First-principles data

Crystal	Symmetry	Theory	Remark	Excess enthalpy over a mechanical mixture of P6̄2m Zr₃Ti₃Sn₂Pb and P6̄2m Zr₃Nb₃Sn₂Pb [meV/atom]
Zr₃Ti₂NbSn₂Pb	Amm2	HSE03+SOC	doubtful: it includes the strain energy of another functional's geometry	-22.14